exit-channel complex of the gas-phase WF₆ + AlH₃ → WHF₅ + AlH₂F ligand exchange, spin multiplicity 1; ωB97X-D3(BJ); entropy minus the summed entropies of the isolated reactants, all at 1 bar and 298 K -124.2 J/(mol K); internuclear distance R(W–Al) of the additional bond between the two reactant fragments 2.92 Å; W-Al Mayer bond order (extra bond between the reactants) 0.19; internuclear distance R(W–H) of the additional bond between the two reactant fragments 1.80 Å; W-H Mayer bond order (extra bond between the reactants) 0.61; internuclear distance R(F–Al) of the additional bond between the two reactant fragments 1.76 Å
product complex of the gas-phase ligand exchange Rh(acac)3 + BH3 → RhH(acac)2 + BH2OC(CH3)(CHC(CH3)(O)), singlet; acac: acetylacetonate; ωB97X-D3(BJ); entropy minus the summed entropies of the isolated reactants, all at 1 bar and 298 K -138.9 J/(mol K); total Hirshfeld charge of the reactant 1 fragment 0.18 e
intermediate of the gas-phase reaction MoCl5 + Si(NH2)3 → MoCl4 + SiCl(NH2)3, triplet, with both the old and the new bonds, off the path; second reactant: a molecular model of a K centre, which is a threefold Si with an unpaired electron; surface modeled: silicon nitride; ωB97X-D3(BJ); entropy minus the summed entropies of the isolated reactants, all at 1 bar and 298 K -169.0 J/(mol K); total Hirshfeld charge of the reactant 1 fragment -0.33 e; net spin population on the first reactant fragment 1.99
Al(CH₃)₂Cl···H pre-reaction complex for gas-phase abstraction leading to Al(CH₂)(CH₃)Cl + H₂, in the doublet electronic state; ωB97X-D3(BJ); entropy minus the summed entropies of the isolated reactants, all at 1 bar and 298 K -81.3 J/(mol K); internuclear distance R(Al–H) of the additional bond between the two reactant fragments 1.59 Å; Al-H Mayer bond order (extra bond between the reactants) 0.94; total Hirshfeld charge of the reactant 1 fragment 0.17 e; net spin population on the first reactant fragment 0.97
pre-reaction complex of the gas-phase insertion GeH₄ + SiH₂ → GeH₃SiH₃, spin multiplicity 1; ωB97X-D3(BJ); entropy minus the summed entropies of the isolated reactants, all at 1 bar and 298 K -118.7 J/(mol K); total Hirshfeld charge of the reactant 1 fragment 0.16 e
reactant complex of the gas-phase reaction HfCpCl3 + B(OH)(OSiH3)2 → Hf(OB(OSiH3)2)CpCl2 + HCl, singlet; second reactant: a molecular model of boron's hydroxyl; surface modeled: silica; ωB97X-D3(BJ); entropy minus the summed entropies of the isolated reactants, all at 1 bar and 298 K -199.2 J/(mol K); total Hirshfeld charge of the reactant 1 fragment -0.07 e
reactant-side complex (gas-phase silylation, MoCl₄ + Si₂H₆ → Mo(SiH₃)Cl₃ + SiH₃Cl), in the S = 1 spin state; ωB97X-D3(BJ); entropy minus the summed entropies of the isolated reactants, all at 1 bar and 298 K -142.0 J/(mol K); internuclear distance R(Mo–H) of the additional bond between the two reactant fragments 1.99 Å; Mo-H Mayer bond order (extra bond between the reactants) 0.24; total Hirshfeld charge of the reactant 1 fragment -0.04 e; net spin population on the first reactant fragment 1.97
gas-phase TiCl₄ + SiCl₃ abstraction product complex before separation into TiCl₃ and SiCl₄, in the doublet electronic state; ωB97X-D3(BJ); entropy minus the summed entropies of the isolated reactants, all at 1 bar and 298 K -144.3 J/(mol K); internuclear distance R(Ti–Cl) of the additional bond between the two reactant fragments 2.51 Å; Ti-Cl Mayer bond order (extra bond between the reactants) 0.40; total Hirshfeld charge of the reactant 1 fragment -0.33 e; net spin population on the first reactant fragment 0.97
association complex formed by MoF₆ and Al(CH₃)₃ in the gas phase before they exchange ligands to yield Mo(CH₃)F₅ and Al(CH₃)₂F, spin multiplicity 1; ωB97X-D3(BJ); entropy minus the summed entropies of the isolated reactants, all at 1 bar and 298 K -134.5 J/(mol K); total Hirshfeld charge of the reactant 1 fragment 0.19 e
product complex of the gas-phase protolysis Cu(Me-amd) + HI → CuI + HMe-amd, singlet; HMe-amd: N,N'-dimethylacetamidine, Me-amd: N,N'-dimethylacetamidinate; ωB97X-D3(BJ); entropy minus the summed entropies of the isolated reactants, all at 1 bar and 298 K -151.7 J/(mol K); total Hirshfeld charge of the reactant 1 fragment 0.32 e
the reactant complex of the gas-phase abstraction Rh(cod)Cp + H → Rh(cyclo[CH2CH2CHCHCH2CHCHCH])Cp + H2, doublet; cod: 1,5-cyclooctadiene; ωB97X-D3(BJ); entropy minus the summed entropies of the isolated reactants, all at 1 bar and 298 K -67.6 J/(mol K); total Hirshfeld charge of the reactant 1 fragment -0.02 e; net spin population on the first reactant fragment 0.03
reactant complex of the gas-phase reaction Zr(N(CH3)2)4 + cyclo[OSiH2OSiH2] → Zr(OSiH2OSiH2N(CH3)2)(N(CH3)2)3, singlet; second reactant: a molecular model of a siloxane ring of two Si; surface modeled: silica; ωB97X-D3(BJ); entropy minus the summed entropies of the isolated reactants, all at 1 bar and 298 K -197.8 J/(mol K); internuclear distance R(Zr–Si) of the additional bond between the two reactant fragments 3.01 Å; Zr-Si Mayer bond order (extra bond between the reactants) 0.18; internuclear distance R(Zr–H) of the additional bond between the two reactant fragments 2.19 Å; Zr-H Mayer bond order (extra bond between the reactants) 0.24; total Hirshfeld charge of the reactant 1 fragment 0.25 e
reaction intermediate of TaF₅ + BCl₃ → TaClF₄ + BCl₂F (ligand exchange, gas phase), on the singlet surface, new bonds made with the old ones still present; ωB97X-D3(BJ); entropy minus the summed entropies of the isolated reactants, all at 1 bar and 298 K -157.8 J/(mol K); total Hirshfeld charge of the reactant 1 fragment 0.06 e
the reactant complex of the gas-phase ligand exchange MoO2I2 + BH3 → MoH(O)2I + BH2I, singlet; ωB97X-D3(BJ); entropy minus the summed entropies of the isolated reactants, all at 1 bar and 298 K -146.9 J/(mol K); internuclear distance R(Mo–B) of the additional bond between the two reactant fragments 2.39 Å; Mo-B Mayer bond order (extra bond between the reactants) 0.27; internuclear distance R(O–B) of the additional bond between the two reactant fragments 1.46 Å; O-B Mayer bond order (extra bond between the reactants) 0.87; total Hirshfeld charge of the reactant 1 fragment 0.10 e
the reactant complex of the gas-phase oxidative addition RhCl3 + SiH4 → RhH(SiH3)Cl3, singlet; ωB97X-D3(BJ) (remark: a ground state's spin is unsure); entropy minus the summed entropies of the isolated reactants, all at 1 bar and 298 K -136.1 J/(mol K)
exit-channel complex of the gas-phase AlH(CH₃)₂ + Zn(C₂H₅)₂ → Al(C₂H₅)(CH₃)₂ + ZnH(C₂H₅) ligand exchange, spin multiplicity 1; ωB97X-D3(BJ); entropy minus the summed entropies of the isolated reactants, all at 1 bar and 298 K -180.0 J/(mol K); internuclear distance R(Al–Zn) of the additional bond between the two reactant fragments 2.52 Å; Al-Zn Mayer bond order (extra bond between the reactants) 0.20; internuclear distance R(C–Zn) of the additional bond between the two reactant fragments 2.25 Å; C-Zn Mayer bond order (extra bond between the reactants) 0.41; total Hirshfeld charge of the reactant 1 fragment -0.04 e
the reactant complex of the gas-phase abstraction Pt(CH3)2(cod) + H → Pt(cyclo[CH2CH2CHCHCH2CHCHCH])(CH3)2 + H2, doublet; cod: 1,5-cyclooctadiene; ωB97X-D3(BJ); entropy minus the summed entropies of the isolated reactants, all at 1 bar and 298 K -99.7 J/(mol K); internuclear distance R(Pt–H) of the additional bond between the two reactant fragments 1.63 Å; Pt-H Mayer bond order (extra bond between the reactants) 0.80; total Hirshfeld charge of the reactant 1 fragment 0.07 e; net spin population on the first reactant fragment 0.80
the reactant complex of the gas-phase ligand exchange Co(CH2CHCH2)(CO)3 + AlCl3 → CoCl(CO)3 + Al(CH2CHCH2)Cl2, singlet; ωB97X-D3(BJ); entropy minus the summed entropies of the isolated reactants, all at 1 bar and 298 K -187.2 J/(mol K); internuclear distance R(Co–Al) of the additional bond between the two reactant fragments 2.56 Å; Co-Al Mayer bond order (extra bond between the reactants) 0.38; total Hirshfeld charge of the reactant 1 fragment 0.38 e
the reactant complex of the gas-phase reaction HfI4 + B(OH)(OSiH3)2 → Hf(OB(OSiH3)2)I3 + HI, singlet; second reactant: a molecular model of boron's hydroxyl; surface modeled: silica; ωB97X-D3(BJ); entropy minus the summed entropies of the isolated reactants, all at 1 bar and 298 K -181.1 J/(mol K); internuclear distance R(Hf–O) of the additional bond between the two reactant fragments 2.35 Å; Hf-O Mayer bond order (extra bond between the reactants) 0.27; total Hirshfeld charge of the reactant 1 fragment -0.25 e
reactant complex of the gas-phase insertion Ni(tmeda)Cl2 + SiH2 → Ni(SiH2Cl)(tmeda)Cl, triplet; tmeda: tetramethylethylenediamine; ωB97X-D3(BJ); entropy minus the summed entropies of the isolated reactants, all at 1 bar and 298 K -163.4 J/(mol K); internuclear distance R(Ni–H) of the additional bond between the two reactant fragments 1.77 Å; Ni-H Mayer bond order (extra bond between the reactants) 0.30; total Hirshfeld charge of the reactant 1 fragment 0.18 e; net spin population on the first reactant fragment 1.90
reaction intermediate of AlCl₃ + BH₃ → AlHCl₂ + BH₂Cl (ligand exchange, gas phase), on the singlet surface, new bonds made with the old ones still present; ωB97X-D3(BJ); entropy minus the summed entropies of the isolated reactants, all at 1 bar and 298 K -134.0 J/(mol K); internuclear distance R(Al–B) of the additional bond between the two reactant fragments 2.39 Å; Al-B Mayer bond order (extra bond between the reactants) 0.23; total Hirshfeld charge of the reactant 1 fragment 0.12 e
product-complex minimum on the gas-phase potential energy surface for WF₆ + Si(NH₂)₃ → WF₅ + SiF(NH₂)₃, doublet; second reactant: a molecular model of a K centre, which is a threefold Si with an unpaired electron; surface modeled: silicon nitride; ωB97X-D3(BJ); entropy minus the summed entropies of the isolated reactants, all at 1 bar and 298 K -154.8 J/(mol K); internuclear distance R(W–N) of the additional bond between the two reactant fragments 2.23 Å; W-N Mayer bond order (extra bond between the reactants) 0.52; total Hirshfeld charge of the reactant 1 fragment -0.48 e; net spin population on the first reactant fragment 0.97
reactant complex of the gas-phase reaction Hf(CH3O)3Cp + SiH3NHSiH3 → Hf(N(SiH3)2)(CH3O)2Cp + CH3OH, singlet; second reactant: a molecular model of an imide bridge; surface modeled: silicon nitride; ωB97X-D3(BJ); entropy minus the summed entropies of the isolated reactants, all at 1 bar and 298 K -237.0 J/(mol K); total Hirshfeld charge of the reactant 1 fragment -0.02 e
reactant complex of the gas-phase ligand exchange Nb((CH3)3CN)(N(CH3)2)3 + AlH3 → NbH((CH3)3CN)(N(CH3)2)2 + AlH2(N(CH3)2), spin multiplicity 1; ωB97X-D3(BJ); entropy minus the summed entropies of the isolated reactants, all at 1 bar and 298 K -166.2 J/(mol K); internuclear distance R(Nb–Al) of the additional bond between the two reactant fragments 2.87 Å; Nb-Al Mayer bond order (extra bond between the reactants) 0.25; internuclear distance R(N–Al) of the additional bond between the two reactant fragments 1.90 Å; N-Al Mayer bond order (extra bond between the reactants) 0.73; total Hirshfeld charge of the reactant 1 fragment 0.26 e